## stannite-type SnZnAg$_2$S$_4$
HSE results
remark: without LO-TO splitting
highest phonon wavenumber at q = 0 (without LO–TO splitting): 345 cm-1

## monoclinic VCsOBr$_4$ (space group C2, no. 5)
PET-OMAD-S (machine-learned potential) results
G$_H$: 3.99 GPa
isotropic Young's modulus in the Voigt–Reuss–Hill (VRH) scheme: 10.34 GPa
Γ-point frequency of the computational cell's topmost phonon branch: 1037 cm-1
ν (Hill average): 0.297
polycrystalline longitudinal sound velocity: 1.844 km s⁻¹
polycrystalline transverse sound velocity: 0.992 km s⁻¹

## rhombohedral CS$_2$ (space group R$\bar{3}$c, no. 167), under 4 GPa
r2SCAN+rVV10 results
calculated E$_g$: 2.26 eV

## Sr4TeSe3 (space group R-3m)
GGA-PBEsol results
elastic stiffness coefficient c$_{13}$: 29.66 GPa
elastic stiffness coefficient c$_{33}$: 68.70 GPa
elastic stiffness coefficient c$_{44}$: 35.62 GPa
ν (Hill average): 0.238
polycrystalline longitudinal sound velocity: 4.071 km s⁻¹
polycrystalline transverse sound velocity: 2.389 km s⁻¹

## triclinic AlAgP$_2$Se$_5$S (space group P1, no. 1)
SevenNet-0+D3(BJ) (machine-learned potential) results
bulk modulus B$_0$: 25 GPa

## Rh3NiGa2 (space group P-3m1), +2.25% shear strain between [0001] and [11-20]
HISS results
calculated E$_g$: 0.00 eV

## ilmenite-type ZnGeO3 (space group R-3), +2.4% biaxial strain in the (0001) plane, other dimensions held
DSH results
calculated direct band gap: 5.158 eV

## Cs2Zn3Zr2S8 (space group P-1)
r2SCAN+rVV10 results
ΔH$_f$: -1.43 eV/atom

## rhombohedral scandium indium yttrium nitride Sc$_2$In$_2$Y$_3$N$_7$ (space group R3m, no. 160)
r2SCAN+D3(BJ)-ATM results
direction-averaged hole mass m$_h$ (harmonic mean): 0.629 m0

## rhombohedral Al$_2$In$_2$As$_3$Sb (space group R3m, no. 160), uniaxial [1$\bar{1}$00] strain of +1%
PET-OMat-S (machine-learned potential) results
E(ε) − E(0): 0.574 meV/atom
uniaxial stress (tension positive): 0.659 GPa

## hexagonal Sc$_2$AsTe (space group P6$_3$/mmc, no. 194), (0001) in-plane biaxial strain of -2%
WC results
D(E) averaged from about 0.2 eV below to about 0.2 eV above E$_F$: 0.527 states/eV per atom

## rhombohedral sodium silver antimonide Na$_3$Ag$_3$Sb$_2$ (space group R$\bar{3}$m, no. 166)
r²SCAN results
remark: doubtful
effective mass of electrons: 0.19 m0